{"formula": "HgAuMn(1 1 0) slab", "sg": "P4/nmm", "xc": "r2SCAN meta-GGA", "vacuum work function [eV]": 4.45}
{"formula": "RuNi8(3 0 1) slab", "sg": "I4/mmm", "xc": "r2SCAN meta-GGA", "vacuum work function [eV]": 4.95}
{"formula": "Eu3GaO", "sg": "Pm-3m", "case": "(211) surface", "xc": "r2SCAN meta-GGA", "vacuum work function [eV]": 2.45}
{"formula": "Zr4BN(1 1 0) slab", "sg": "P4122", "xc": "r2SCAN meta-GGA", "vacuum work function [eV]": 3.61}
{"formula": "Al2Fe3Si4(0 1 1) slab", "sg": "Cmcm", "case": "spin-unpolarized", "xc": "r2SCAN meta-GGA", "vacuum work function [eV]": 4.46}
{"formula": "Gd2Hf3", "sg": "Cmcm", "case": "(100) surface", "xc": "r2SCAN meta-GGA", "vacuum work function [eV]": 2.81}
{"formula": "Sc5Ru4Ga", "sg": "Cmmm", "case": "(100) surface", "xc": "r2SCAN meta-GGA", "vacuum work function [eV]": 3.99}
{"formula": "ZnBa4O(0 0 1) slab", "sg": "P4/nmm", "xc": "r2SCAN meta-GGA", "vacuum work function [eV]": 2.65}
{"formula": "gamma′-Co3Ta(2 2 1) slab", "xc": "r2SCAN meta-GGA", "vacuum work function [eV]": 4.59}
{"formula": "Al4Fe3(0 0 1) slab", "sg": "C2/m", "xc": "r2SCAN meta-GGA", "vacuum work function [eV]": 4.32}
{"formula": "Ti5ScN4(1 1 1) slab", "sg": "P-1", "xc": "DFT (PBEsol)", "vacuum work function [eV]": 3.24}
{"formula": "OsInGa2", "sg": "P42/mnm", "case": "(111) surface", "xc": "r2SCAN+rVV10", "vacuum work function [eV]": 4.22}